Simulation summary

compound; system; theory; remark; H − H(separated reactants) at 298 K [kJ/mol]
product complex of the gas-phase protolysis Rh(C2H4)2Cp + CH3OH → Rh(C2H4)2(CH3O) + CpH; spin-zero state; ωB97M-V//ωB97X-D3(BJ); not checked against measurements; 97.6
intermediate of the gas-phase ligand exchange Ni(tmeda)Cl2 + AlH3 → NiH(tmeda)Cl + AlH2Cl; "triplet, with both the old and the new bonds; tmeda: tetramethylethylenediamine"; PW6B95-D3(BJ)//ωB97X-D3(BJ); not checked against measurements; -143.0
precursor complex in the gas-phase ligand metathesis of IrH(CO)4 with AlCl3 giving IrCl(CO)4 and AlHCl2; spin-zero state; PW6B95-D3(BJ)//ωB97X-D3(BJ); not checked against measurements; -68.5
the product complex of the gas-phase abstraction TiCl4 + CH3 → TiCl3 + CH3Cl; doublet; PBE0-D3(BJ)//ωB97X-D3(BJ); not checked against measurements; -38.6
reactant complex of the gas-phase reaction Ru(C2H5)Cp(CO)2 + Si(OH)(CH3)(OSiH3)2 → Ru(OSi(CH3)(OSiH3)2)Cp(CO)2 + C2H6; "singlet; second reactant: a molecular model of a silanol beside a methyl; surface modeled: a low-k organosilicate"; PW6B95-D3(BJ)//ωB97X-D3(BJ); not checked against measurements; -31.4
reactant complex of the gas-phase oxidative addition Ir(MeCp) + CH3CH2I → Ir(C2H5)(MeCp)I; multiplicity = 3; r2SCAN-D4//ωB97X-D3(BJ); "not checked against measurements; strong spin-orbit coupling is left out"; -148.5
the product complex of the gas-phase ligand exchange PtCl2(CO)2 + AlI3 → PtClI(CO)2 + AlClI2; singlet; PBE0-D3(BJ)//ωB97X-D3(BJ); not checked against measurements; -137.7
the product complex of the gas-phase protolysis Ru(EtCp)(dmpd) + N2H4 → Ru(NH2NH)(EtCp) + Hdmpd; "singlet; Hdmpd: 2,4-dimethyl-1,3-pentadiene, dmpd: 2,4-dimethylpentadienyl"; PW6B95-D3(BJ)//ωB97X-D3(BJ); not checked against measurements; 47.3
the product complex of the gas-phase ligand exchange MoF6 + Al(CH3)3 → Mo(CH3)F5 + Al(CH3)2F; singlet; PBE0-D3(BJ)//ωB97X-D3(BJ); not checked against measurements; -176.7
precursor complex in the gas-phase ligand metathesis of Nb(CH3)3Cl2 with AlH3 giving NbH(CH3)2Cl2 and AlH2(CH3); spin-zero state; r2SCAN-D4//ωB97X-D3(BJ); not checked against measurements; -104.9
reactant-complex minimum on the gas-phase potential energy surface for the oxidative addition CuCl + SiH2Cl2 → CuH(SiHCl2)Cl; spin-zero state; ωB97M-V//ωB97X-D3(BJ); not checked against measurements; -80.0
intermediate of the gas-phase reaction WCl5 + Si(NH2)4 → W(NHSi(NH2)3)Cl4 + HCl; "doublet, whose only reacting bonds are the old H-N and the new W-N; second reactant: a molecular model of an amino group; surface modeled: silicon nitride"; ωB97M-V//ωB97X-D3(BJ) (ωB97X-V for some structures); "not checked against measurements; strong spin-orbit coupling is left out"; -45.0
prereaction complex for the addition RuOF4(g) + H2O(g) → Ru(OH)2F4(g); spin-zero state; PW6B95-D3(BJ)//ωB97X-D3(BJ) (ωB97X-V for some structures); not checked against measurements; -45.4
an intermediate of the gas-phase ligand exchange ZrF4 + BH3 → ZrHF3 + BH2F; singlet, with both the old and the new bonds; ωB97M-V//ωB97X-D3(BJ); not checked against measurements; -63.2
reactant complex of the gas-phase abstraction WH2Cp2 + Cl → WHCp2 + HCl; total electron spin 1/2; ωB97M-V//ωB97X-D3(BJ); "not checked against measurements; strong spin-orbit coupling is left out"; -159.1
complex of Hf(SiCl3)Cl3 with HCl resulting from gas-phase silyl group transfer between HfCl4 and SiHCl3; spin-zero state; PW6B95-D3(BJ)//ωB97X-D3(BJ); not checked against measurements; 153.0
reactant complex of the gas-phase reaction Al(CH3CH(CH3)O)(CH3)2 + SiH3OH → Al(CH3CH(CH3)O)(OSiH3)(CH3) + CH4; "singlet; second reactant: a molecular model of a lone silanol, in its smallest model; surface modeled: silica"; PW6B95-D3(BJ)//ωB97X-D3(BJ); not checked against measurements; -101.7
ligand-transfer intermediate in the gas-phase reaction Rh(CH2CHCH2)(CO)2 + Al(CH3)3 → Rh(CH3)(CO)2 + Al(CH2CHCH2)(CH3)2; on the singlet surface, new bonds made with the old ones still present; PW6B95-D3(BJ)//ωB97X-D3(BJ); not checked against measurements; -6.8
entrance-channel complex of the gas-phase C6H5NH2 + Si(OH)(OSiH3)3 → H2O + Si(OSiH3)3(NHC6H5) reaction; "singlet; second reactant: a molecular model of a lone silanol; surface modeled: silica"; ωB97M-V//ωB97X-D3(BJ); not checked against measurements; -32.6
an intermediate of the gas-phase ligand exchange TiCl4 + Al(C2H5)3 → Ti(C2H5)Cl3 + Al(C2H5)2Cl; singlet, with both the old and the new bonds; ωB97M-V//ωB97X-D3(BJ); not checked against measurements; -47.1
an intermediate of the gas-phase ligand exchange Ti(N(CH3)2)3Cp + BH3 → TiH(N(CH3)2)2Cp + BH2N(CH3)2; singlet, with both the old and the new bonds; PW6B95-D3(BJ)//ωB97X-D3(BJ); not checked against measurements; -173.1
post-reaction complex of the abstraction MoO2Br2 + SiCl3 → MoO2Br + SiBrCl3 in the gas phase; total electron spin 1/2; PW6B95-D3(BJ)//ωB97X-D3(BJ); not checked against measurements; -70.1
the product complex of the gas-phase reaction Si(CH3)3(N(CH3)2) + Si(OCH3)(OSiH3)3 → Si(CH3)3(OCH3) + Si(OSiH3)3(N(CH3)2); "singlet; second reactant: a molecular model of a methoxy group; surface modeled: silica"; PBE0-D3(BJ)//ωB97X-D3(BJ); not checked against measurements; -33.5
prereaction complex for the addition MoO2Br2(g) + NH3(g) → Mo(NH2O)(OH)Br2(g); spin-zero state; r2SCAN-D4//ωB97X-D3(BJ); not checked against measurements; -63.7